When an intermetallic Fe<sub>3</sub>NiAl<sub>4</sub>(001) slab (space group P4/mmm, tetragonal) (top layer Ni, then Al) is calculated with DFT-r2SCAN, the work function Φ is 4.6 eV. When an Au(110) slab (top layer Au, then Au) is calculated with DFT-r2SCAN, the work function Φ is 4.9 eV. As measured, it has a work function of 5.2 eV (fcc, single crystal, (110) face). When the (10-10) surface of FeNb3S6 (space group P6322) (ending in Nb2S4 over FeNb2S4) is calculated with DFT-r2SCAN, the work function Φ is 4.5 eV. We ran DFT-r2SCAN on a (110)-oriented surface of yttrium cobalt silicide Y<sub>2</sub>Co<sub>3</sub>Si<sub>5</sub> (space group C2/c, monoclinic) (top layer half a layer of Y, then Si) and found that its work function Φ is 3.9 eV.